crystal  symmetry  system  method  remark  result
Si3N4  -  Hf migration by the interstitial mechanism, β-phase, charge +2, unpaired electrons: 2  RPA+ on r2SCAN's orbitals  this method missed its lab check  migration barrier (along [0 0 1]) 0.57 eV
T′-CuLa₂O₄  No. 139  O vacancy (V_O) diffusion, ion charge: -2, path: the easiest  HSE06 on a learned potential's paths  -  migration barrier 0.78 eV